Calculated properties

[rev-vdW-DF2] Al(CH3)3Br on Mo(110) (remark: an adsorbate has partly split; a pose with a barely broken bond is lower; some starts fell apart, so it may be short-lived): shortest bond from adsorbate Br to surface Mo = 2.67 Å, shortest bond from adsorbate C to surface Mo = 2.66 Å, Al-Br bond length within the adsorbate = 2.90 Å, longest Al-C bond length within the adsorbate = 2.00 Å
[rev-vdW-DF2] atomic Br adsorbed on Mo/N-terminated β-Mo2N(001): shortest bond from adsorbate Br to surface Mo = 2.86 Å